crystal	system	method	remark	NQCC C_Q for ¹⁷O [MHz]
amorphous oxide with a metal composition of In:Ga:Zn = 3:1:2	O atom (bonded to 2 Ga and 1 Zn at 1.81 to 1.91 Å), melt-quench model no. 4, without defects	r2SCAN with semicore states	such values missed their lab check; a learned potential made the glass	2.41